* wurtzite GaN, S–vacancy complex (S_N–v_Ga), charge +1, spin 3/2, about C3v symmetry, nucleus: Ga with 3 N at 1.92 to 1.93 Å and 1 S at 2.29 Å, 3.32 Å from the atom with the most spin, mean of 3 alike: DD-PBE0 on HSE06 geometries (remark: the ground state is unsure) ⁶⁹Ga quadrupole coupling constant 31.5 MHz, spin density integrated over the atom's Voronoi cell 0.008 electrons
* tetragonal ordered Ga0.5Al0.5Sb (No. 115), Cr incorporated on the Ga sublattice (Cr_Ga), alloy with ordered site occupancies, growth conditions best suited to forming the defect, μ_Cr − μ_Cr(elemental) = -0.13 eV, μ_Ga − μ_Ga(elemental) = -0.24 eV: r²SCAN+rVV10 with HSE06 band edges (remark: not checked against measurements) formation energy at the VBM for charge state 0 1.58 eV, formation energy at the VBM for charge state -1 2.17 eV, formation energy at the VBM for charge state -2 3.26 eV, defect formation energy with EF halfway between the VBM and CBM 1.58 eV
* interstitial C near the interface of nitrided SiO2 on the polar faces of 4H-SiC, 5.9 Å into the 4H-SiC from interface 1, the Si face, (0001), of 4H-SiC against nitrided SiO2, bonded to 1 C + 2 Si at charge +2, bonded to 1 C + 3 Si at charge -2, Fermi level at the VBM of 4H-SiC, against graphite: HISS (remark: one site in one model; not checked against measurements) formation energy of the +2 charge state 3.66 eV, formation energy of the +1 charge state 4.75 eV, formation energy of the 0 charge state 6.57 eV
* Zr2Al2O7 with an amorphous structure, reaction Zr-O + HBr → Zr-Br + H-O of one molecule with one Zr-O bond, at one 2.03 Å bond picked for a low transition state, with the attacked Zr bonded to 7 O, and the leaving O to 1 Al and 2 Zr at angles of 104° and 129° to the bond, before the molecule comes: r²SCAN+rVV10 (remark: a learned potential made the glass) net Bader charge of the zirconium atom under attack 2.66 e, net atomic charge of the leaving O from Bader analysis -1.46 e
* α-quartz SiO2(10-10) surface with 7.6 vicinal Si-OH groups per nm², etch step (*O)3Si(OH) + H2O(g) + H2O(g) → (*O)2Si(OH)2 + *OH + H2O(g) (H2O breaking the Si-O back bond, with a second H2O as the proton's relay), 1.31 nm² surface cell: HSE06-D3(BJ)//r²SCAN+rVV10 with a CCSD(T) cluster correction (remark: not checked against measurements) co-adsorption energy of the two reactant molecules (negative if bound) -1.20 eV, ΔE (separated reactants → separated products) 1.93 eV, relative energy of the adsorbed product state (separated reactants = 0) 1.21 eV
* tetragonal (P42/nmc) phase of Hf0.5Zr0.5O2 doped with Tm on 6.25% of cation sites, with 1.56% of the O sites vacant for charge compensation, zero external stress, random alloy modelled by one Hf15Zr15Tm2O63 SQS: HSE06 on r²SCAN+rVV10 geometries (remark: not checked against measurements; 4f levels left out) calculated energy band gap (counting any defect levels) 5.79 eV
* W(110) (clean surface), surface W atom (bonded to 10 W, and to N of the adsorbate; 0.1 Å above the adsorbate-free surface's top heavy atom) beside intact adsorbed HNMe2, coverage 0.88 × 10¹⁴ cm⁻²: r²SCAN+rVV10 lower end of the W–W bond-length range 2.74 angstrom, upper end of the W–W bond-length range 3.20 angstrom, bond length between surface W and adsorbate N 2.31 angstrom
* threefold-coordinated Si atom with one dangling bond and three O neighbours, near the interface between SiO2 and Si(001), 3.1 Å into the amorphous SiO2 from interface 1, total charge 0, reaction: Si• + HF → Si-F + H: LC-ωPBE + transition-state theory with a kT/h prefactor (remark: one path at one site in one model; the products have a lower arrangement; not checked against measurements) log10 of the ZPE-corrected reverse rate constant in s⁻¹ at 125 °C -11.0, log10 of the ZPE-corrected reverse rate constant in s⁻¹ at 400 °C -1.0
* aqueous cleavage of the Ge-O bond of Ge(GeH3)3-OH (a cluster model of germanium) by water, associative pathway in pure water, 3 extra explicit H2O: ωB97M-V/SMD//B3LYP-D4 (remark: this method missed its lab check; in ωB97M-V/SMD it lies below a neighboring minimum, so is no barrier from that side) ΔG(separated reactants → TS1) for Ge-O formation with 2 H transfers at 25 °C 104.7 kJ mol⁻¹, ΔG(TS2, Ge–O cleavage + 2 H transfers) vs. separated reactants at 25 °C 104.0 kJ mol⁻¹
* gas-phase protolysis TiCp(OH)2Cl + H2O → TiCp(OH)3 + HCl: transition-state theory with Eckart tunneling on PBE0-D3(BJ)//ωB97X-D3(BJ) (remark: the same calculation in ωB97M-V missed its lab check on rates) log₁₀ of the second-order rate constant (cm³ molecule⁻¹ s⁻¹) in the infinite-pressure limit at 100 °C -18.2, log₁₀ of the second-order rate constant (cm³ molecule⁻¹ s⁻¹) in the infinite-pressure limit at 200 °C -17.5, log₁₀ of the second-order rate constant (cm³ molecule⁻¹ s⁻¹) in the infinite-pressure limit at 300 °C -17.0, log₁₀ of the second-order rate constant (cm³ molecule⁻¹ s⁻¹) in the infinite-pressure limit at 400 °C -16.6
* initially bare amorphous Al2O3 slab with 2.7 O/nm² removed and 2 Br added in place of each, reaction O(surface) + Br2(g) → 2 Br(surface) + 1/2 O2(g), 1.11 nm² surface cell: rev-vdW-DF2//r²SCAN+rVV10 (remark: not checked against measurements; a rebuilt layer, which a real surface needn't reach; one patch of a glass that a learned potential made) coverage-averaged reaction energy, 0 → this coverage 0.26 eV
* bare Rh(111), band of the antisymmetric N-H stretch of NH2 bonded to two Rh (2 modes per cell) at the reacting site after the step N2H4 → NH2* + NH2* (N2H4 dissociates at its N-N bond), 1.0 nm² cell: rev-vdW-DF2 (remark: not checked against measurements; the product may have lower forms) absolute IR intensity A per cell (E-field perpendicular to the surface) 0.0 km/mol
* bare Ir(111), ordered monolayer of the alkyne C20H38 (R-C≡CH → RCC* + ½ H2, R = octadecyl), 3.93 molecules per nm², 1 per cell: BEEF-vdW on rev-vdW-DF2 geometries (remark: this kind of calculation missed its lab check; such changes were mostly too negative) ΔWF upon coating -1.74 eV
* 4H-SiC, C–H complex (C_i–H_i), net magnetization 0 μB (q = +1), 1 μB (q = 0): r2SCAN (remark: such energies were too low in their lab check) vertical luminescence energy for conduction-band electron capture, initial defect charge +1 1.21 eV, vertical optical ionization energy, electron to the conduction band, initial charge state 0 2.06 eV, Eem for hole capture at q = 0 (vertical, if radiative) 0.55 eV, vertical optical ionization energy, hole to the valence band, initial charge state +1 1.39 eV
* zinc-blende Si0.5Ge0.5 (No. 216), vanadium interstitial, an ordered alloy, charge +2, spin 3/2, about Td symmetry, nucleus: Ge with 4 Si at 2.40 to 2.46 Å and 1 V at 2.82 Å, 2.82 Å from the atom with the most spin, mean of 6 alike: DD-PBE0 on HSE06 geometries spin density integrated over the atom's Voronoi cell 0.062 electrons
* gas-phase dissociation Pt(MeCp)HMe2⁺ (rearranged) → Pt(MeCp)HMe⁺ + CH3: ωB97M-V//ωB97X-D3(BJ) (remark: not checked against measurements) reaction energy for dissociation at 0 K 2.16 eV
* the reaction Hf(N(CH3)2)CpN* + H* → HfCpN* + HN(CH3)2* on Hf/N-terminated HfN(100): RPBE//rev-vdW-DF2 (remark: this method puts whole depositions too far uphill) ΔrE for separately adsorbed species 1.24 eV
* cubic ordered Ga0.875Al0.125As (No. 216), W incorporated on the Ga sublattice (W_Ga), chemically ordered alloy, host site 4a with 4-fold As coordination, d_avg = 2.46 Å, in the growth limit that most favors the defect, μ_W = 0 eV and μ_Ga = -0.75 eV vs. the elements: r²SCAN with HSE06 band edges (remark: the defect may not keep this charge in a larger cell; not checked against measurements) formation energy at the VBM for charge state -2 6.18 eV
* gaseous Si(vinyl)Cl2, name: dichloro(vinyl)silicon: binary-encounter-Bethe (BEB) theory on G0W0 levels//ωB97X-D3(BJ) (remark: not checked against measurements) electron-impact TICS at 10 eV 0.173 Å², electron-impact TICS at 12 eV 0.535 Å², electron-impact TICS at 15 eV 2.39 Å², electron-impact TICS at 20 eV 5.99 Å², electron-impact TICS at 30 eV 10.9 Å², electron-impact TICS at 50 eV 14.6 Å²
* amorphous In-Zn oxide (In:Zn = 1:2), In atom (bonded to 5 O and 1 H; to 6 O without the defect; 2.13 Å from the defect) at an O vacancy holding one H (charge -1; as H on metal; the missing O was bonded to 3 In and 2 Zn; nearest metals In at 1.8 Å, Zn at 2.1 Å, In at 2.3 Å, In at 2.8 Å and Zn at 2.9 Å): LAK on r²SCAN geometries (remark: such values missed their lab check, which had only other elements; a learned potential made the glass; it may ionize in a larger cell; metals trap two of the electrons, and in HSE06 such forms are almost never as stable as charge +1) ¹¹⁵In quadrupolar coupling constant C_Q 183 MHz
* 180° domain wall on the (100) plane of Pca2_1 ZrO2, tetragonal pattern retained, polar layers in registry, εa = -3% and εb = 0% normal to the polar axis: HSE06 on r²SCAN+rVV10 geometries (remark: not checked against measurements) calculated energy band gap (of a single domain, on the supercell's k-mesh) 5.56 eV, calculated energy band gap (with the walls, on the supercell's k-mesh) 5.37 eV, VBM position relative to the single-domain VBM 0.05 eV, conduction band minimum relative to that of a single domain -0.14 eV
* bare InP(001)(2×4) mixed-dimer surface, neutral O atom on P's site, 2.77 nm² surface cell: r²SCAN+rVV10 (remark: includes a rearrangement of the surface) average O-host bond distance d_avg (surface atomic layer) 2.16 angstrom
* anatase polymorph of TiO2 with 1 In and 1 Ta incorporated substitutionally at Ti sites for every 16 formula units, most stable configuration found, fully relaxed, Pm symmetry, ideal anatase axes, a ≤ b: PBEsol (remark: not checked against measurements) unit-cell dimension a 3.785 angstrom, unit-cell edge length b 3.795 angstrom, c 9.722 angstrom, volume per formula unit 34.91 Å3, maximum angular distortion of the unit cell from 90° 0.1 degrees
* Hf0.5Zr0.5O2 (polar orthorhombic, No. 29) doped with Al and W on 6.25% and 3.12% of the cation sites respectively, fully relaxed at zero stress, one Zr15Hf14Al2WO64 special quasirandom structure, uniform switching path that exchanges the polar and spacer layers: LDA (remark: not checked against measurements; the band's highest image may be no saddle; another path to the same state is lower) polarization reversal barrier 98.3 meV per formula unit